First-principles data

V_O containing one H in amorphous Al_1Sn_2Zn_4O_x, mean over sites | HSE06 (relaxed in HSE06) (remark: a learned potential made the glass; not checked against measurements; the RPA puts such levels lower in energy; some of its traps are shallow in r2SCAN, and may ionise in a larger cell; at some sites another trap is over 1 eV lower) | Ec − ε(-/+) -0.38 eV | E_CBM − ε(+1/-1), with any energy-lowering hop made in each charge state -0.41 eV
m-HfO2, defect pair of substitutional zirconium on the hafnium site and fluorine in an interstitial position, charge -1, atom: Zr with 7 O at 2.07 to 2.36 Å and 1 F at 2.43 Å, part of the defect | r2SCAN ΔSCF (remark: such values missed their lab check, which had only other elements) | Zr 3d binding energy minus that of zirconium substituting for hafnium in charge state 0 0.08 eV | initial-state contribution to the Zr 3d core-level shift relative to substitutional Zr on the Hf site in charge state 0 0.13 eV | core-hole screening contribution to the Zr 3d binding-energy shift with respect to substitutional Zr_Hf with charge 0 -0.05 eV
bare (110)-oriented molybdenum surface, C atom (bonded to H, C and 2 Co, and to 3 Mo of the surface) of intact adsorbed dicobalt hexacarbonyl tert-butylacetylene, coverage 0.65 per nm² | r2SCAN+rVV10 (remark: partly dissociated, with a bond stretched by over 18%) | z − z(top heavy atom of the adsorbate-free surface) 1.8 Å
InGaZnO4 (indium gallium zinc oxide) (P2/m), defect pair of antisite zinc on the gallium sublattice and a gallium vacancy defect, with its cations ordered, net spin 2 μB at charge 0 and 1 μB at charge -1 | DFT-HSE06 (remark: such values missed their lab check) | ΔE_rel at q = 0, initial geometry q = -1 1.32 eV | ΔE_rel at q = -1, initial geometry q = 0 1.76 eV
pseudomorphic W bilayer on the Ru(0001) surface | RPBE (remark: the added element's arrangement is assumed) | WF 5.19 eV
bare AlN(10-10), band of the symmetric N-C stretch of CH3 bonded to N (the higher in wavenumber of 2 such; 3 modes per cell) at the reacting site after the step Hf(NMe2)4 → Hf(NMe2)3* + NMe2*, 0.9 nm² cell | DFT-PBEsol (remark: the product may have lower forms) | mean internuclear distance r of the bonds taking part in the stretch 1.452 Å
Pt-Al compound PtAl2 (Fm-3m), fluorite-type structure, under a constant hydrostatic tension of 2 GPa, in tension along [111], other stresses relaxed, stress and strain counted from the hydrostatic state | DFT-r2SCAN | minimum eigenvalue of the acoustic tensor at 15% tensile strain 2.9 GPa
Re interstitial in a-Ti37Al27C36, relaxed from the largest voids, mean over sites | DFT-r2SCAN (remark: this method missed its lab check; a learned potential made the glass; an estimate, as the glass settled further at some sites; single hops understate the barrier to diffusion) | insertion energy at the transition state of the easiest hop, with respect to bulk Re 1.42 eV
an extra Zn atom in hydrogenated amorphous silicon, with 10% H, charge 0, mean over cells' lowest sites | HSE06 on r2SCAN geometries (remark: not checked against measurements; a learned potential made the glass; the glass settled further in some cells) | solution energy relative to a free zinc atom -1.21 eV
the reaction SiBr2I* → SiBr2* + I* on Si-terminated HfSi(210) (axes b < c < a) | optB88-vdW//rev-vdW-DF2 (remark: the same calculation in rev-vdW-DF2 missed its lab check) | forward activation barrier from the adsorbed reactant 0.04 eV
β-Si3N4(0001) with 6.0 F and 6.0 NH per nm², etch step (*N)2SiF2 + CH3F(g) → (*N)SiF3 + *N(CH3) (CH3F breaking the Si-N back bond; once the site has reacted with 1 HF; the site also has a dative bond to *NH2), 1.50 nm² cell | HSE06-D3(BJ)//r2SCAN+rVV10 (remark: not checked against measurements; other bonds change too) | reaction energy at the most favourable site found (product relative to separated reactants) -0.06 eV
OH-terminated α-cristobalite SiO2(101) with 4.9 single Si-OH groups per nm², band of the O-H stretch of hydrogen-bonded OH bonded to Si (one mode per cell) at the reacting site before the step O-HfCl3* + iPrOH → O-HfCl2(OiPr)* + HCl (earlier: HfCl4 binds at O-H and loses Cl as HCl), 1.6 nm² cell | rev-vdW-DF2 (remark: such values missed their lab check in r2SCAN+rVV10) | band position (harmonic approximation) 3487 cm^-1
bare (110)-oriented tantalum surface, ordered monolayer of the thiol C11H24OS (R-SH → RS* + ½ H2, R = 11-hydroxyundecyl), 3.72 molecules per nm², 2 per cell | BEEF-vdW on rev-vdW-DF2 geometries (remark: not checked against measurements) | grafting energy per molecule from the vapour onto the ungrafted surface (favourable when negative) -3.23 eV | substrate work function before coating 5.01 eV
single zinc adatom at a close-packed step of Ir(100) | DFT-PBEsol (remark: the same calculation in r2SCAN+rVV10 missed its lab check on barriers) | terrace migration energy for hopping, upper terrace 0.738 eV | energy barrier for hops parallel to the step, at its lower edge 0.576 eV | E_hop for descent over the step (from the upper edge) 0.934 eV | ESB for a descending hop (descent transition state relative to terrace transition state) 0.222 eV
monoclinic Ga2O3, defect pair of substitutional fluorine on the oxygen site and substitutional lithium on the gallium site, charge 0, spin 1/2, on the Ga site with 4 O at a mean 1.84 Å and the O site with 3 Ga at a mean 1.91 Å, about C1 symmetry, nucleus: Ga with 4 O at 1.82 to 1.89 Å, 1.89 Å from the atom with the most spin | PBEsol on HSE06 geometries (remark: the sign means little, as η is near 1) | ⁶⁹Ga nuclear quadrupole coupling eQV_zz/h -19.9 MHz
near-interface V_As plus H for Al2O3 on As-terminated In0.5Ga0.5As(001), 1.1 Å into the In0.5Ga0.5As from interface 1, the upper As-terminated (001) face of In0.5Ga0.5As against Al2O3 | HISS (remark: one site in one model; shallow levels aren't counted) | stable charge from the valence band maximum to the conduction band minimum of In0.5Ga0.5As 2 e